When the C interstitial in diamond cubic Si (charge +1, spin 1/2, about C2v symmetry, nucleus: Si with 4 Si at 2.35 to 2.36 Å, 7.02 Å from the atom with the most spin, mean of 4 alike) is calculated with HSE06 hybrid DFT (remark: the isotropic part lacks core polarization), the A_iso(²⁹Si) is -3.50 MHz and the ²⁹Si dipolar hyperfine coupling T (A∥ = a_iso + 2T) is -0.64 MHz.
When interstitial H in amorphous In-Ga-Zn oxide (In:Ga:Zn = 1:3:6) (154-atom sample no. 5, Fermi level at the conduction band minimum, against ½H2) is calculated with HSE06 hybrid DFT (remark: a learned potential made the glass; not checked against measurements; includes a lasting rearrangement of the glass), the minimum formation energy across sites in the -1 charge state (O–H configuration with two electrons trapped nearby) is 0.37 eV.
We ran r2SCAN meta-GGA on missing O atom near the interface of an Al2O3 film on Ge(001) (1.4 Å into the amorphous Al2O3 from interface 1, the upper (001) face of Ge against Al2O3, at a site bonded to 1 Al + 1 Ge, Fermi level at the VBM of Ge, against O2 molecules) (remark: one site in one model; includes a wider rearrangement of the stack; not converged with the cell's size; a lower structure may be missing; not checked against measurements) and found that its E^f (q = +2) is 2.87 eV.
We ran r2SCAN on r2SCAN+rVV10 geometries on intact adsorbed SiMe3(NMe2) on fluorinated m-HfO2(-111) at a coverage of 18.3 F atoms nm⁻² (adsorbate coverage of 0.76 per nm²) (remark: the surface is metastable, as it has a lower form; a bond of the surface opens) and found that its adsorbate-induced VL shift vs. the surface before adsorption is -2.15 eV.
We ran r2SCAN-D4//rev-vdW-DF2 on the sublimation 1/2 Sn2(OiPr)2Cl2(s) → SnC3ClH7O(g) (molecular solid, P21/c, 2 f.u. per primitive cell) (remark: the same calculation in rev-vdW-DF2 missed its lab check on differences between like compounds; the molecule's bonding changes as it leaves the crystal) and found that its ΔE_sub (static, no vibrations) is 151.6 kJ mol⁻¹ and its enthalpy of sublimation at 298 K is 146.6 kJ mol⁻¹.
When Zr-site Mn in ZrO2 (P42/nmc) is calculated with r2SCAN meta-GGA, the nearest-neighbor Mn-O distance (charge state +3) is 1.63 angstrom, the off-center distance of the Mn dopant, charge state +3 is 0.00 angstrom, the nearest-neighbor Mn-O distance (charge state +2) is 1.67 angstrom, the off-center distance of the Mn dopant, charge state +2 is 0.01 angstrom, the nearest-neighbor Mn-O distance (charge state -1) is 1.90 angstrom and the off-center distance of the Mn dopant, charge state -1 is 0.31 angstrom.
We ran ωB97M-V//r2SCAN+rVV10 with a CCSD(T) cluster correction on the reaction O-SiH(NMe2)2* + H → O-Si(NMe2)2* + H2 (hydrogen abstraction by a radical; following O-H* + SiH(NMe2)3 → O-SiH(NMe2)2* + HNMe2; the grafted Si is bonded to one O of the surface) on α-cristobalite SiO2(101) with 4.9 single Si-OH groups per nm² (1.63 nm² supercell) (remark: not checked against measurements) and found that its energy of adsorption before reaction, with negative values for bound states is 0.13 eV, its E_rxn (separated products vs. separated reactants) is -0.37 eV, its ΔE_rxn from the separated reactants to the adsorbed products, prior to desorption is -0.42 eV and its desorption energy of the gaseous product is 0.04 eV.
We ran binary-encounter-Bethe (BEB) theory on Hartree-Fock orbitals with an ωB97M-V threshold on gaseous BMe2(O2CH) (name: (formato)dimethylborane) (remark: not checked against measurements) and found that its total ionisation cross section σ_ion for 100 eV electrons is 11.6 Å², its total ionisation cross section σ_ion for 200 eV electrons is 9.54 Å², its total ionisation cross section σ_ion for 500 eV electrons is 5.77 Å² and its total ionisation cross section σ_ion for 1000 eV electrons is 3.54 Å².